Calculated properties

We ran DFT-r2SCAN on Ag diffusion along the coincidence interface between Cu (111) and Ti (0001) (commensurate 4:3 supercell, rotated 30°, with Ti strained -0.6%/-0.6%) (remark: this method missed its lab check; an idealized interface; may depend on the cell's width) and found that its diffusion barrier of the Ag interstitial or interstitialcy along [-101] is 0.99 eV and its diffusion barrier of the Ag interstitial or interstitialcy along [1-21] is 0.99 eV.